Simulation summary

According to PBEsol, a Sn substitutional on Ge in Pt₃GeSi in Cmcm (1/6 substitution) has an energy of substitution of 0.52 eV.

At the r2SCAN level, a Cl substitutional on O (4-fold site) in hexagonal La₂O₃ in P-3m1 (1/18 substitution) shows an energy of substitution of 4.76 eV.

According to PBE, an As substitutional on Si in Mn₂LaSi₂ in I4/mmm (1/10 substitution) has an energy of substitution of -0.50 eV.

At the MACE-MPA-0 (machine-learned potential) level, P substituting for S (site 2 of 3) in Zr2S3Se in P3m1 (1 in 12) (remark: doubtful: it includes the strain energy of another functional's geometry) shows an energy of substitution of 2.25 eV.

At the SevenNet-l3i5+D3(BJ) (machine-learned potential) level, an Au substitutional on Cd in ordered Cd₀.₅Hg₀.₅S in P-4m2 (1/8 substitution) shows an energy of substitution of 1.99 eV.

According to MACE-MPA-0 (machine-learned potential), a Fe substitutional on Nb in WNbS₄ in P-6m2 (1/4 substitution) (remark: doubtful: it includes the strain energy of another functional's geometry) has an energy of substitution of 2.31 eV.

At the LAK level, a Pb substitutional on Hf in HfSiS in P4/nmm ((001)-oriented, in-plane biaxial strain of -1%, 1 of 8 sites doped) (remark: doubtful: it includes the strain energy of another functional's geometry) shows an energy of substitution of 5.63 eV.

According to PET-OMat-S (machine-learned potential), a Te substitutional on As (next to 1 Sn and 3 Zn) in SnZnAs₂ in R3m (1/14 substitution) has an energy of substitution of -0.30 eV.

At the PBEsol level, Sn substituting for Nb (site 1 of 5) in TaNb5N6 in Cm (1 in 15) shows an energy of substitution of 5.17 eV.

At the r2SCAN level, Sn substituting for Nb in NbVO5 in Cm (1 in 4) shows an energy of substitution of 6.49 eV.

According to PBEsol, Pb substituting for Ta (site 1 of 2) in Hf2Ta3NbC6 in P2/m (1 in 6) has an energy of substitution of 7.53 eV.

According to PBEsol, a vanadium substitutional on Ti in ordered Hf₀.₅Ti₀.₅O₂ in I-4m2 (1/5 substitution) has an energy of substitution of 2.74 eV.

At the PBEsol level, a Sn substitutional on Ti in TiZrHfN₃ in P3m1 ((0001)-oriented, in-plane biaxial strain of +3%, 1 of 4 sites doped) shows an energy of substitution of 6.04 eV.

According to PBE, an Au substitutional in fcc Ag (1/27 substitution) has an energy of substitution of -0.20 eV.

At the PBEsol level, a P substitutional on N in rock-salt TiN in Fm-3m (1/16 substitution) shows an energy of substitution of 4.26 eV.

At the r2SCAN level, a P substitutional on O in rutile GeO₂ in P4₂/mnm (1/16 substitution) (remark: doubtful: it includes the strain energy of another functional's geometry) shows an energy of substitution of 7.40 eV.